Calculated properties

- Ti3In3Al2 intermetallic [P-62m, no. 189], (10-10) facet, film thickness 12.8 Å: HSE06 N(E) within ~0.2 eV of EF 0.409 states/eV per atom
- Sb2AsS2 [C2/m], sheet, 2 layers: HSE06+D3 nearest-neighbor distance averaged over all atoms 2.439 angstrom, geometric thickness (center to center of the outermost atoms) 8.233 angstrom, mean interlayer distance 5.408 angstrom
- magnesium gold gallium selenide Mg2AuGaSe4 [I-42m, no. 121]: PBEsol CBM effective mass 0.10 m_0
- Mg2ScPd2 intermetallic [P-3m1, no. 164], (10-10) facet, film thickness 11.7 Å: HSE06 (remark: doubtful: it includes the strain energy of another functional's geometry) surface energy 1.2 J/m^2
- Au2Zn2In [I4/mmm]: optB88-vdW (remark: doubtful: it includes the strain energy of another functional's geometry) enthalpy of formation -0.2 eV/atom
- Zr2Zn3Al3 [Pmmm], Sc substituting for Zr, 1 in 8: MACE-MPA-0 (machine-learned potential) substitution energy E_sub 0.3 eV
- Nb5VCoRh intermetallic [Pmm2, no. 25]: r2SCAN N(E) within ~0.4 eV of EF 0.925 states/eV per atom, isotropic shear modulus μ (Hill approximation) 91.47 GPa, E_VRH 239.4 GPa, Nb6CoRh–V6CoRh mixing energy (Pm-3 endmembers as reference) 31.02 meV atom⁻¹, VRH Poisson's ratio 0.309, speed of sound (longitudinal, polycrystalline) 6.138 km/s
- CaBi intermetallic [P4/mmm, no. 123], (110) facet, film thickness 10.5 Å: WC theoretical E_gap 0.0 eV
- Zn3S2Se [P-4m2, no. 115], Bi_Se defect, substituted fraction x = 1/8: r2SCAN substitution energy E_sub 3.1 eV
- lithium iridium iodide Li2IrI6 [P-31m, no. 162]: r2SCAN+D3(BJ) density 5.724 g/cc, nearest-neighbor distance averaged over all atoms 2.730 angstrom, unit cell dimension a 7.077 angstrom, c lattice constant 6.470 angstrom, average bond length from I to its 3 closest atoms 2.822 angstrom
- ordered BaTe0.75Se0.25 [Im-3m, no. 229]: WC (remark: doubtful: it includes the strain energy of another functional's geometry) BaTe–BaSe mixing energy (Pm-3m endmembers as reference) 23.47 meV atom⁻¹
- cerium cobalt antimonide CeCoSb2 [P4/nmm, no. 129], (101) facet, film thickness 7.8 Å: PET-OMat-S (machine-learned potential) surface energy 0.7 J/m^2
- delta-Pd2Al3, Fe_Al defect (11-fold site), substituted fraction x = 1/18: r2SCAN substitution energy E_sub 2.0 eV
- ordered ScCoGe0.5Si0.5 [P4mm, no. 99]: MACE-MPA-0 (machine-learned potential) volume 16 Å^3/atom
- IrCo6Ni [P-6m2], neutral Co vacancy (site 2 of 2), 24-atom cell: HSEsol (remark: doubtful: the run may have ended in a false, metastable or unconverged electronic or spin state) N(E) within ~0.4 eV of EF 0.337 states/eV per atom, spin polarization around the Fermi energy -36.05 %, cell spin magnetic moment 38.91 Bohr magnetons, maximum local spin moment 2.160 Bohr magnetons
- Hf2IrNi3Si4 [P-4m2], V substituting for Hf, 1 in 8: PBEsol N(E) within ~0.4 eV of EF 0.373 states/eV per atom, spin polarization around the Fermi energy 6.90 %, cell spin magnetic moment 1.034 Bohr magnetons, maximum local spin moment 1.220 Bohr magnetons